{"compound": "amorphous Ta2O5 with 4.7 OH per nm²", "system": "reaction O-H* + Mo(MeCp)(CO)2(NO) → O-Mo(CO)2(NO)* + MeCpH (Mo(MeCp)(CO)2(NO) = dicarbonyl(methylcyclopentadienyl)(nitrosyl)molybdenum), 1.27 nm² cell", "method": "rev-vdW-DF2//r²SCAN+rVV10", "remark": "not checked against measurements; one patch of a glass that a learned potential made; the slab has a lower form", "E(separated products) − E(separated reactants) [eV]": -0.26, "ΔEr for non-interacting reactants going to non-interacting products, with the surface annealed [eV]": -0.52}
{"compound": "amorphous Al2O3 with 7.2 OH/nm² after Ru(chd)(CO)3 → Ru(chd)(CO)2* + CO", "system": "reaction Ru(chd)(CO)2* + H2 → RuH(CO)2(chd·H)* (and then RuC8H10O2 leaves to the gas), 1.11 nm² slab cell, gas phase at 10 Pa", "method": "transition-state theory on rev-vdW-DF2//r²SCAN+rVV10", "remark": "not checked against measurements; one patch of a glass that a learned potential made; the saddle covers only part of the step; the saddle may be that of another motion; the slab has a lower form; with estimated vibrations", "log10(k/s⁻¹) from the adsorbed state at 250 °C": 5.0}
{"compound": "pristine (100) surface of TiN", "system": "MoO2Cl2 adsorbed on a full inhibitor layer of methanesulfonic acid (bound by MeSO3H → CH3SO3* + ½ H2; 5.6 per nm²), less one molecule per cell,, in-plane cell area 1.78 nm²", "method": "transition-state theory on optB88-vdW//r²SCAN+rVV10", "remark": "not checked against measurements; its electronic state is in doubt; with estimated vibrations", "Arrhenius Ea for molecular desorption at 400 °C [eV]": 1.45, "log10(k_des/s⁻¹) for molecular desorption at 250 °C": 5.1, "log10(k_des/s⁻¹) for molecular desorption at 400 °C": 8.2, "log10(k_des/s⁻¹) for molecular desorption at 550 °C": 10.2}
{"compound": "β-Si3N4(0001) with 6.0 OH and 6.0 NH per nm², carrying the product of O-H* + Mo(PhEt)2 → O-Mo(PhEt)(PhEt·H)*", "system": "reaction Mo(PhEt)(PhEt·H)* + H2 → MoH(PhEt)* + PhEt·H2, 1.50 nm² slab cell, gas phase at 10 Pa", "method": "transition-state theory on optB88-vdW//r²SCAN+rVV10", "remark": "not checked against measurements; a higher saddle may lie on the way; a lower path may exist; the reference surface relaxed to a lower form; the slab has a lower form; the surface rearranged as it relaxed; with estimated vibrations", "Arrhenius activation energy Ea with the adsorbed state as initial state, T = 250 °C [eV]": 1.00, "log10(k/s⁻¹) from the adsorbed state at 250 °C": 1.4, "log10(k_rev/s⁻¹) at 250 °C": 10.5, "lg of the reactive collision probability at the surface at 250 °C": -11.2}